We ran r²SCAN on Y2Au3Si [Fmmm] and found that its resistivity times mean free path along worst axis is 21.7 ×10⁻¹⁶ Ω m².

When KPtAgH6 [P312] is calculated with r²SCAN, the field gradient Vzz (K) is -1.06 ×10²¹ V/m², the field gradient's asymmetry (K) is 0.00, the quadrupole coupling size (K) is 1.55 MHz, the highest NQR line (K) is 0.776 MHz, the field gradient Vzz (Ag) is 16.2 ×10²¹ V/m² and the field gradient's asymmetry (Ag) is 0.00.